[HSE] Pd6AlSn2 in P-62m, zinc-for-tin substitution, 8.33% Zn: density of states within about 0.4 eV of the Fermi energy = 0.277 states/eV per atom
[GGA-PBEsol] Y2Nb16C9 in C2/m, middle pair: density of states within about 0.4 eV of the Fermi energy = 0.634 states/eV per atom
[rMS-RPBEl] Sc3AgIn2(110) surface in P4/mmm, 7.1 Å film (remark: doubtful): density of states within about 0.2 eV of the Fermi energy = 0.852 states/eV per atom
[HSE] TaSi2 in P3112: density of states within about 0.4 eV of the Fermi energy = 0.247 states/eV per atom
[r2SCAN+D4] In3Ga2Al2As7 in P1, neutral Ga vacancy (site 1 of 2), 28-atom cell: calculated largest energy gap near the Fermi level = 0.938 eV, calculated E_LUMO − E_HOMO = 0.000 eV
[r²SCAN] MgScIr2Ga2, (11-20)-oriented film, about 9 Å thick, with Ge for the outermost Ga (remark: doubtful): density of states within about 0.2 eV of the Fermi energy = 0.421 states/eV per atom
[HSE03] RhZn2Al6(10-10) surface in P-62m, 6.1 Å film: work function = 4.45 eV
[r²SCAN] Ba2LaTaO6 in C2/m, Sc substituting for Ta, 1 in 4: calculated largest energy gap near the Fermi level = 3.831 eV, calculated E_LUMO − E_HOMO = 0.000 eV